ThAcO2N (space group P-3m1, No. 164) by r²SCAN+rVV10 => magnetic moment 0.00 μB per atom
Bi7Cu8AuP16Se48 (space group C2, No. 5) by HSE06+D3 => magnetic moment 0.00 μB per atom